* cubic intermetallic Mg3Y (Pm-3m): PET-OMat-S (machine-learned potential) (remark: without LO-TO splitting) highest Γ-point phonon frequency 224 cm-1
* rhombohedral intermetallic Ba2NiHg (R3m), keeping the Ba2NiZn lattice: PBEsol (remark: without LO-TO splitting) highest Γ-point phonon frequency 208 cm-1
* Hf2GeTiO8 (Cmm2): r2SCAN+D3(BJ)-ATM (remark: without LO-TO splitting) highest Γ-point phonon frequency 823 cm-1
* monoclinic K4H2ClBr (P2/m), biaxially strained by -3% in the (001) plane: r2SCAN (remark: without LO-TO splitting) highest Γ-point phonon frequency 654 cm-1
* beta-Bi2Ti4O11, biaxially strained by -1% in the (001) plane: r2SCAN (remark: without LO-TO splitting) highest Γ-point phonon frequency 902 cm-1
* trigonal SnSbAsO6 (P312): SOGGA (remark: without LO-TO splitting) highest Γ-point phonon frequency 660 cm-1
* Al3PAs2 (P3m1): PBEsol (remark: without LO-TO splitting) highest Γ-point phonon frequency 443 cm-1
* rhombohedral Cd7STe6 (R-3m): PET-OMAD-S (machine-learned potential) (remark: without LO-TO splitting) highest Γ-point phonon frequency 167 cm-1
* tetragonal intermetallic CaSc2Au3 (P4/mmm): PBEsol (remark: without LO-TO splitting) highest Γ-point phonon frequency 231 cm-1
* trigonal MgCd3S3Se (P3m1): LDA (remark: without LO-TO splitting) highest Γ-point phonon frequency 326 cm-1
* monoclinic magnesium aluminum indium oxide Mg2Al3InO8 (Cm): HSE06 (remark: without LO-TO splitting) highest Γ-point phonon frequency 792 cm-1
* trigonal magnesium beryllium phosphide MgBe2P2 (P-3m1): r2SCAN (remark: without LO-TO splitting) highest Γ-point phonon frequency 531 cm-1
* monoclinic intermetallic LaHf2Cu3In6 (C2/m): r2SCAN (remark: without LO-TO splitting) highest Γ-point phonon frequency 214 cm-1
* orthorhombic intermetallic VWIr2 (Cmmm): HSE06 (remark: without LO-TO splitting) highest Γ-point phonon frequency 234 cm-1
* monoclinic In3GaP2Sb2 (C2), biaxially strained by +1% in the (100) plane: PBEsol (remark: without LO-TO splitting) highest Γ-point phonon frequency 328 cm-1
* rhombohedral Ga4AlBN6 (R3): PBEsol (remark: without LO-TO splitting) highest Γ-point phonon frequency 783 cm-1
* tetragonal intermetallic Zr2TiAu (P42/mmc): PBEsol (remark: without LO-TO splitting) highest Γ-point phonon frequency 253 cm-1
* monoclinic Na4H2O2BrCl (Pm), uniaxially strained by -3% along [010], zero transverse strain: CAM-B3LYP (remark: without LO-TO splitting) highest Γ-point phonon frequency 3823 cm-1
* cubic zirconium tantalum nitride Zr3TaN (Pm-3m): SG4 (remark: without LO-TO splitting) highest Γ-point phonon frequency 536 cm-1
* monoclinic TiPt2S2Se4 (Cm), keeping the ZrPt2S2Se4 lattice: r2SCAN+D3(BJ) (remark: without LO-TO splitting) highest Γ-point phonon frequency 382 cm-1
* tetragonal intermetallic InAlBi2 (P-4m2): PBEsol+D3(BJ)-ATM+SOC (remark: without LO-TO splitting) highest Γ-point phonon frequency 287 cm-1
* tetragonal barium copper oxide BaCu2O2 (I41/amd), +4.5% [001]/[100] shear strain: r2SCAN+D3(BJ) (remark: without LO-TO splitting) highest Γ-point phonon frequency 617 cm-1
* Pb2AlTaO6 (Fm-3m), at 1.5 GPa: HSE06 (remark: without LO-TO splitting) highest Γ-point phonon frequency 857 cm-1
* orthorhombic silver tin telluride AgSn2Te3 (Immm): HSE06 (remark: without LO-TO splitting) highest Γ-point phonon frequency 119 cm-1
* rhombohedral sodium lanthanum titanium oxide NaLaTi2O6 (R3): SevenNet-l3i5 (machine-learned potential) (remark: without LO-TO splitting) highest Γ-point phonon frequency 784 cm-1
* tetragonal intermetallic Cu2IrHg (P4/mmm), keeping the Cu2IrZn lattice: r2SCAN (remark: without LO-TO splitting) highest Γ-point phonon frequency 268 cm-1
* Ca2MgNAs (P4/mmm): SevenNet-0 (machine-learned potential) (remark: without LO-TO splitting) highest Γ-point phonon frequency 442 cm-1
* orthorhombic scandium indium aluminum nitride Sc3InAlN5 (Imm2): PET-OMAD-S (machine-learned potential) (remark: without LO-TO splitting) highest Γ-point phonon frequency 675 cm-1
* trigonal intermetallic Ru3AlNi2 (P3m1): PBEsol (remark: without LO-TO splitting) highest Γ-point phonon frequency 375 cm-1
* Al4AsSbBi2 (P2/m): PET-MAD-S 1.6 (machine-learned potential) (remark: without LO-TO splitting) highest Γ-point phonon frequency 264 cm-1
* rhombohedral MgCd4Se2Te3 (R3m): vdW-DF2 (remark: without LO-TO splitting) highest Γ-point phonon frequency 246 cm-1
* trigonal RbGaPH (P3m1): PET-MAD-S 1.6 (machine-learned potential) (remark: without LO-TO splitting) highest Γ-point phonon frequency 1632 cm-1